Computed values

GaAl<sub>5</sub>N<sub>6</sub>, thin film exposing the (10-10) face, film thickness ca. 9 Å, Miller–Bravais indices {11-20} in the underlying hexagonal lattice
functional: HSE
valence band maximum below the vacuum level: 6.68 eV